Calculated properties

[DFT (r2SCAN)] V₃CP (space group Cmcm, #63): resistivity at 300 K = 53.0 μΩ cm
[DFT (r2SCAN)] Sc₂Ni₃Si (space group P6₃/mmc, #194): resistivity at 300 K = 25.0 μΩ cm
[DFT (r2SCAN)] A15 V₃Sb (space group Pm3̄n, #223): resistivity at 300 K = 130.0 μΩ cm
[DFT (r2SCAN)] YPd2Al (space group P63/mmc): resistivity at 300 K = 17.0 μΩ cm